formula, symmetry, case, functional, ionization potential [eV]
SnSi2O5, "P21/c, monoclinic", (010)-oriented surface, r²SCAN, 5.52
LiMgSn2Ta3WO16, "P-421m, tetragonal", (001)-oriented surface, r²SCAN, 6.78
Sn2Nb2O7, "Iba2, orthorhombic", (100)-oriented surface, r²SCAN, 5.17
AgCuAuTaTe4, "P-42m, tetragonal", (100)-oriented surface, r2SCAN+rVV10, 4.64